Calculated properties

MnCoPdAl (F-43m) by r²SCAN => formation energy per atom -0.5 eV per atom
Cs2Yb2SbP (P4mm) by r2SCAN+rVV10 => formation energy per atom -1.0 eV per atom
Gd₄OsCl₄ (C2/c) by r2SCAN+rVV10 => formation energy per atom -1.7 eV per atom
KAc₂US₆ (R3) by r2SCAN+rVV10 => formation energy per atom -2.0 eV per atom
Cs₃SrPu₂Cl₉ (P-3m1) by r2SCAN+U => formation energy per atom -2.4 eV per atom
Na₃FeSiO₄(CO₃) (P2₁/m) by r2SCAN+U => formation energy per atom -2.2 eV per atom
PaVO4 (Cmmm) by r²SCAN => formation energy per atom -3.2 eV per atom
Cs₃Tm₂BiSe₆ (C2/m) by r2SCAN+rVV10 => formation energy per atom -1.7 eV per atom
GaPO₃S (P1) by r²SCAN => formation energy per atom -1.8 eV per atom
Ba₄Rh₂AuZn (P-6m2) by r2SCAN+rVV10 => formation energy per atom -0.3 eV per atom
YSc2Ga (Cmcm) by r²SCAN => formation energy per atom -0.4 eV per atom
W₃CrB₃ (Cmcm) by r²SCAN => formation energy per atom -0.3 eV per atom
Cs₂Cu₂GeBr₆ (C2/m) by r2SCAN+rVV10 => formation energy per atom -1.0 eV per atom
EuLu₂F₈ (C2/m) by r²SCAN => formation energy per atom -4.3 eV per atom
RaSrEuBiO₆ (P-1) by r²SCAN => formation energy per atom -2.4 eV per atom
Cs₂LiLaF₆ (Fm-3m) by r²SCAN => formation energy per atom -3.5 eV per atom